formula	symmetry	system	method	quadrupole coupling eQVzz/h of ⁶⁹Ga [MHz]	net spin on the atom (in its Voronoi cell) [electrons]
gallium nitride (GaN)	-	missing N atom neighboring a Mn substitutional on Ga, charge 0, spin 5/2, about Cs symmetry, nucleus: Ga with 4 N at 1.92 to 1.97 Å, 3.25 Å from the atom with the most spin, mean of 2 alike	r²SCAN on HSE06 geometries	-8.09	0.008
β-Ga2O3	C2/m	Ca on Ga's site next to Zr on Ga's site, charge +1, spin 1/2, on the Ga site with 6 O at a mean 2.00 Å and the Ga site with 6 O at a mean 2.00 Å, about C1 symmetry, nucleus: Ga with 4 O at 1.80 to 1.91 Å, 1.91 Å from the atom with the most spin	DD-PBE0 on HSE06 geometries	37.6	-0.005